Calculated properties

Within r²SCAN ΔSCF on r²SCAN+rVV10 geometries, a surface Pd atom (bonded to 9 Pd, and to Ga of the adsorbate; level with the adsorbate-free surface's top heavy atom; one of 3 alike) beside reacted GaMe3 (split into CH3Ga (on Pd) and 2 × CH3 (on Pd)) on bare Pd(111) (coverage 0.95 per nm²) (remark: its lab check passed, but had no case like this; other products may be lower) is found to have a core-level Pd 3d5/2 binding energy (from the Fermi level, calibrated to one measured line) of 335.39 eV, a core-level Pd 3d5/2 binding-energy shift (relative to the substrate's own line) of 0.30 eV, an initial-state part of the Pd 3d5/2 shift (relative to the substrate's own line) of -0.11 eV and a final-state (screening) part of the Pd 3d5/2 shift (relative to the substrate's own line) of 0.41 eV.